Computed values

Within rev-vdW-DF2, the MoO(OH)Cl2* + H* → MoOCl2* + H2O* step on the (110) surface of Mo (remark: the saddle is only one stage's, and another may be higher; DFT didn't follow the whole path; further bonds break past the saddle) is found to have a stretched Mo-O bond length in the TS geometry (bond breaking) of 3.00 angstrom, an O-H bond length in the transition state (forming bond) of 0.98 angstrom, an absolute value of the transition-state imaginary frequency, frozen slab of 68 1/cm, a Q_ads^TS (Bader, net) of -1.54 e and a ZPE correction to Ea,fwd of 0.10 eV.